Crystal & Space group & Case & Method & Remark & Result \\
\hline
Y$_{4}$Ag$_{3}$Zn & P4/mmm, #123 & - & optB88-vdW & - & DOS near E$_{F}$ (about ±0.4 eV) 0.895 states/eV per atom \\
Ta2CuAl5 & P4/mmm & neutral Ta vacancy (next to 12 Al), 32-atom cell & r²SCAN+SOC & - & DOS near E$_{F}$ (about ±0.4 eV) 0.405 states/eV per atom \\
MgCuSb & Pnma, #62 & point defect $\mathrm{Bi_{Sb}}$, 1 in 16 & optB88-vdW & - & DOS near E$_{F}$ (about ±0.4 eV) 0.141 states/eV per atom \\
CuSbSnS$_{4}$ & Imma, #74 & point defect $\mathrm{H_{i}}$[0], 28-atom cell & rMS-RPBEl & - & DOS near E$_{F}$ (about ±0.4 eV) 0.193 states/eV per atom \\
Be$_{6}$Nb$_{8}$V & P1, #1 & close pair & HSE06 hybrid DFT & - & DOS near E$_{F}$ (about ±0.4 eV) 0.767 states/eV per atom \\
rock-salt NbC & Fm$\bar{3}$m, #225 & - & MS-B86bl & - & DOS near E$_{F}$ (about ±0.4 eV) 0.348 states/eV per atom \\
Ti$_{4}$BN$_{2}$ & Cmcm, #63 & point defect $\mathrm{C_{N}}$, 1 in 12 & DFT (PBEsol) & - & DOS near E$_{F}$ (about ±0.4 eV) 0.488 states/eV per atom \\
TiIrSi & Pnma & Sc substituting for Ti, 1 in 8 & r2SCAN meta-GGA & - & DOS near E$_{F}$ (about ±0.4 eV) 0.572 states/eV per atom \\
rock-salt ScSe & - & point defect $\mathrm{Ge_{Sc}}$, 1 in 16 & vdW-DF-cx & - & DOS near E$_{F}$ (about ±0.4 eV) 0.605 states/eV per atom \\
CoNiSi & Pnma, #62 & - & r²SCAN-L & - & DOS near E$_{F}$ (about ±0.4 eV) 0.803 states/eV per atom \\
Ni$_{6}$Cu$_{3}$Sn$_{2}$Sb & P$\bar{3}$m1, #164 & - & DFT-LDA & - & DOS near E$_{F}$ (about ±0.4 eV) 0.545 states/eV per atom \\
LaPt$_{2}$AlSi & P4/nmm, #129 & point defect $\mathrm{V_{Pt}}$[0] (4-fold site), 40-atom cell & r2SCAN meta-GGA & - & DOS near E$_{F}$ (about ±0.4 eV) 0.612 states/eV per atom \\
PtPd$_{3}$ & I4/mmm, #139 & point defect $\mathrm{V_{Pd}}$[0] (site 1 of 2), 32-atom cell & r2SCAN meta-GGA & - & DOS near E$_{F}$ (about ±0.4 eV) 1.597 states/eV per atom \\
Sc2TaC2 & C2/c & - & vdW-DF-cx & - & DOS near E$_{F}$ (about ±0.4 eV) 0.440 states/eV per atom \\
Y$_{8}$Sb$_{3}$Te$_{4}$ & C2/m, #12 & point defect $\mathrm{Bi_{Sb}}$ (site 1 of 2), 1 in 6 & r2SCAN meta-GGA & - & DOS near E$_{F}$ (about ±0.4 eV) 0.467 states/eV per atom \\
Hf2Ta2Se7Te & Pm & Cl substituting for Se (site 5 of 7), 1 in 14 & r²SCAN+D3(BJ) & - & DOS near E$_{F}$ (about ±0.4 eV) 0.411 states/eV per atom \\
Co$_{2}$NiAl$_{5}$ & R$\bar{3}$m, #166 & point defect $\mathrm{Hg_{Al}}$ (site 3 of 3), 20% Hg & DFT-LDA & - & DOS near E$_{F}$ (about ±0.4 eV) 0.880 states/eV per atom; spin polarization near the Fermi level -43.53 %; total spin moment per cell 2.983 μ_B; max. atomic spin moment m$_{s}$ 1.224 μ_B \\
Ta$_{2}$VN$_{3}$ & P$\bar{6}$m2, #187 & point defect $\mathrm{Va_{V}}$[0], 24-atom cell & mBEEF & - & DOS near E$_{F}$ (about ±0.4 eV) 0.318 states/eV per atom; spin polarization near the Fermi level 41.20 %; total spin moment per cell 1.736 μ_B; max. atomic spin moment m$_{s}$ 0.728 μ_B \\
Hf$_{2}$Ti$_{2}$Mn$_{3}$Ir & Pmmm, #47 & - & vdW-DF-cx & - & DOS near E$_{F}$ (about ±0.4 eV) 0.923 states/eV per atom; spin polarization near the Fermi level -30.95 %; max. atomic spin moment m$_{s}$ 0.538 μ_B \\
nine-layer rhombohedral BaRuO$_{3}$ & - & point defect $\mathrm{Bi_{Ba}}$ (site 2 of 2), 1 in 6 & HISS & doubtful: the cells may differ in a second way, such as a distortion that only some of them made, so their differences needn't come from the stated change & DOS near E$_{F}$ (about ±0.4 eV) 0.097 states/eV per atom \\
MgWRh$_{6}$ & P4/mmm, #123 & point defect $\mathrm{Ca_{Mg}}$, 1 in 4 & vdW-DF2 & - & DOS near E$_{F}$ (about ±0.4 eV) 0.853 states/eV per atom \\
D03-ordered Fe$_{3}$Al & - & point defect $\mathrm{Pt_{Fe}}$ (next to 4 Al and 4 Fe), 16.7% Pt & r²SCAN+SOC & - & DOS near E$_{F}$ (about ±0.4 eV) 0.635 states/eV per atom; total spin moment per cell 12.48 μ_B; max. atomic spin moment m$_{s}$ 2.772 μ_B; max. abs. orbital moment on a single atom 0.056 μ_B \\
AlB2-type HfB$_{2}$ & - & - & r2SCAN meta-GGA & - & DOS near E$_{F}$ (about ±0.4 eV) 0.088 states/eV per atom \\
YAlGe & I4/mmm, #139 & point defect $\mathrm{Ga_{Al}}$, 1 in 10 & DFT (PBEsol) & - & DOS near E$_{F}$ (about ±0.4 eV) 0.424 states/eV per atom \\